Computed values

NaGaTe₂ (I4̄2d) | DFT-PBEsol | elastic constant C11: 46.85 GPa | elastic constant C12: 21.31 GPa | elastic constant C13: 20.07 GPa | elastic constant C33: 17.96 GPa | elastic constant C44: 10.51 GPa
NbW₂AlN₄ (P3m1) | DFT-PBEsol (remark: doubtful: the cell is unstable against strain in DFT) | elastic constant C11: 261.8 GPa | elastic constant C12: 251.9 GPa | elastic constant C13: 202.4 GPa | elastic constant C33: 576.1 GPa | elastic constant C44: -14.15 GPa
CoAuAgSn₂ (P3m1) | SevenNet-0 (machine-learned potential) (remark: doubtful: it relaxed to a cell whose proportions differ from the given one's by over 8%) | elastic constant C11: 76.35 GPa | elastic constant C12: 124.1 GPa | elastic constant C13: 76.68 GPa | elastic constant C33: 89.51 GPa | elastic constant C44: 18.63 GPa
Y5Sc4In4 (I4/m) | MACE-MPA-0 (machine-learned potential) | elastic constant C11: 49.03 GPa | elastic constant C12: 45.16 GPa | elastic constant C13: 42.20 GPa | elastic constant C33: 89.07 GPa | elastic constant C44: 43.02 GPa
LaBiO4 (I41/a) | SevenNet-0 (machine-learned potential) | elastic constant C11: 155.2 GPa | elastic constant C12: 104.2 GPa | elastic constant C13: 62.74 GPa | elastic constant C33: 126.2 GPa | elastic constant C44: 10.99 GPa
ZrAu₂Ga (Fm3̄m) | DFT-PBEsol | elastic constant C11: 146.7 GPa | elastic constant C12: 147.0 GPa | elastic constant C44: 35.13 GPa
Mg₃PtPd₂Ga₃ (P6̄2m) | DFT-PBEsol | elastic constant C11: 140.6 GPa | elastic constant C12: 92.61 GPa | elastic constant C13: 102.7 GPa | elastic constant C33: 72.43 GPa | elastic constant C44: 55.99 GPa
RbCl₂F (P4/mmm) | WC | elastic constant C11: 31.75 GPa | elastic constant C12: 13.90 GPa | elastic constant C13: 6.33 GPa | elastic constant C33: 101.8 GPa | elastic constant C44: 0.04 GPa
TiPt2Cu (P4/mmm) | MACE-MPA-0 (machine-learned potential) | elastic constant C11: 208.4 GPa | elastic constant C12: 228.2 GPa | elastic constant C13: 158.5 GPa | elastic constant C33: 357.7 GPa | elastic constant C44: 82.48 GPa
TlInF3 (I4/mmm) | SevenNet-l3i5 (machine-learned potential) | elastic constant C11: 85.22 GPa | elastic constant C12: 10.75 GPa | elastic constant C13: 21.33 GPa | elastic constant C33: 58.79 GPa | elastic constant C44: -2.55 GPa
Tl₂TaCl₆ (P3̄m1) | PET-OMat-S (machine-learned potential) | elastic constant C11: 18.26 GPa | elastic constant C12: 6.93 GPa | elastic constant C13: -0.67 GPa | elastic constant C33: 4.62 GPa | elastic constant C44: -0.33 GPa | highest zone-centre vibration of the computed cell: 324.2 cm⁻¹
LaGa₃Al (I4mm) | PET-OMAD-S (machine-learned potential) (remark: doubtful: it relaxed to a cell whose proportions differ from the given one's by over 8%) | elastic constant C11: 68.37 GPa | elastic constant C12: 81.73 GPa | elastic constant C13: 36.81 GPa | elastic constant C33: 127.7 GPa | elastic constant C44: 0.13 GPa
ordered ScVGe₀.₅Si₀.₅ (P4mm) | PET-OMat-S (machine-learned potential) (remark: doubtful: the cell is unstable against strain in DFT) | elastic constant C11: 122.2 GPa | elastic constant C12: 129.8 GPa | elastic constant C13: 70.48 GPa | elastic constant C33: 214.4 GPa | elastic constant C44: 65.67 GPa
Ba₂SnBi₂ (P4/mbm) | PET-OMAD-S (machine-learned potential) (remark: doubtful: the cell is unstable against strain in DFT) | elastic constant C11: 28.70 GPa | elastic constant C12: 40.82 GPa | elastic constant C13: 20.37 GPa | elastic constant C33: 62.21 GPa | elastic constant C44: 20.29 GPa
scheelite lanthanum niobate | DFT-PBEsol (remark: doubtful: the cell is unstable against strain in DFT) | elastic constant C11: 189.5 GPa | elastic constant C12: 126.3 GPa | elastic constant C13: 71.37 GPa | elastic constant C33: 161.2 GPa | elastic constant C44: 33.49 GPa
CsSnSbBr₆ (P312) | PET-OMAD-S (machine-learned potential) | elastic constant C11: 16.14 GPa | elastic constant C12: 12.80 GPa | elastic constant C13: 8.91 GPa | elastic constant C33: 3.85 GPa | elastic constant C44: 4.27 GPa
ScPdNiGa (F4̄3m) | SevenNet-l3i5 (machine-learned potential) | elastic constant C11: 130.0 GPa | elastic constant C12: 130.9 GPa | elastic constant C44: 30.05 GPa
MnFeAl₂ (I4̄m2) | MACE-MPA-0 (machine-learned potential) (remark: doubtful: the cell is unstable against strain in DFT) | elastic constant C11: 139.8 GPa | elastic constant C12: 139.6 GPa | elastic constant C13: 89.23 GPa | elastic constant C33: 161.9 GPa | elastic constant C44: 93.30 GPa
In12Se3S (R-3m) | PET-OMat-S (machine-learned potential) | elastic constant C11: 40.47 GPa | elastic constant C12: 19.05 GPa | elastic constant C13: 23.13 GPa | elastic constant C33: 38.30 GPa | elastic constant C44: 9.82 GPa | highest zone-centre vibration of the computed cell: 122.5 cm⁻¹
RbGeVCl₆ (P312) | DFT-r2SCAN | elastic constant C11: 32.07 GPa | elastic constant C12: 25.53 GPa | elastic constant C13: 11.25 GPa | elastic constant C33: 18.80 GPa | elastic constant C44: -1155 GPa | largest spin moment on one atom: 2.082 μB
W₄AlSe₈ (F4̄3m) | DFT-PBEsol (remark: doubtful: the cell is unstable against strain in DFT) | elastic constant C11: 149.7 GPa | elastic constant C12: 73.23 GPa | elastic constant C44: -246.6 GPa
TaPd₂Au (Fmmm) | EAM (force field) | elastic constant C11: 169.2 GPa | elastic constant C12: 227.3 GPa | elastic constant C13: 165.7 GPa | elastic constant C33: 215.1 GPa | elastic constant C44: 51.16 GPa
MnPtCuAl (F4̄3m) | SevenNet-0 (machine-learned potential) | elastic constant C11: 155.5 GPa | elastic constant C12: 164.0 GPa | elastic constant C44: 40.50 GPa
MoCoNi2 (I4/mmm) | EAM (force field) | elastic constant C11: 126.6 GPa | elastic constant C12: 197.4 GPa | elastic constant C13: 132.0 GPa | elastic constant C33: 166.9 GPa | elastic constant C44: 87.71 GPa
Zn6InGa8 (R-3) | PET-MAD-S 1.6 (machine-learned potential) | elastic constant C11: 53.86 GPa | elastic constant C12: 76.70 GPa | elastic constant C13: 43.39 GPa | elastic constant C33: 109.9 GPa | elastic constant C44: 21.37 GPa
ScNbGe (P4/nmm) | DFT-PBEsol (remark: doubtful: the cell is unstable against strain in DFT) | elastic constant C11: 109.2 GPa | elastic constant C12: 171.6 GPa | elastic constant C13: 74.19 GPa | elastic constant C33: 244.8 GPa | elastic constant C44: 65.39 GPa
Hf₇Ta (Im3̄m) | DFT-PBEsol (remark: doubtful: the cell is unstable against strain in DFT) | elastic constant C11: 107.4 GPa | elastic constant C12: 120.3 GPa | elastic constant C44: 53.71 GPa
CaLa₂RhS₆ (R3̄) | SevenNet-0 (machine-learned potential) | elastic constant C11: 95.29 GPa | elastic constant C12: 57.67 GPa | elastic constant C13: 28.55 GPa | elastic constant C33: 38.82 GPa | elastic constant C44: 2.93 GPa | highest zone-centre vibration of the computed cell: 347.4 cm⁻¹
V₄Ru₃Co (P4/mmm) | MACE-MPA-0 (machine-learned potential) | elastic constant C11: 233.3 GPa | elastic constant C12: 249.6 GPa | elastic constant C13: 176.5 GPa | elastic constant C33: 305.1 GPa | elastic constant C44: 93.18 GPa
ScAl3As4S16 (I-4) | DFT-PBEsol (remark: doubtful: the cell is unstable against strain in DFT) | elastic constant C11: 13.14 GPa | elastic constant C12: 22.69 GPa | elastic constant C13: 17.51 GPa | elastic constant C33: 27.77 GPa | elastic constant C44: 14.97 GPa
ZrW₂O₈ (zirconium tungstate) (P3̄m1) | rVV10 (remark: doubtful: the cell is unstable against strain in DFT) | elastic constant C11: 85.49 GPa | elastic constant C12: 105.6 GPa | elastic constant C13: 25.92 GPa | elastic constant C33: 12.24 GPa | elastic constant C44: -7.74 GPa
Hf2NbGa (P4/mmm) | PET-MAD-S 1.6 (machine-learned potential) | elastic constant C11: 116.4 GPa | elastic constant C12: 126.3 GPa | elastic constant C13: 94.05 GPa | elastic constant C33: 155.9 GPa | elastic constant C44: 57.81 GPa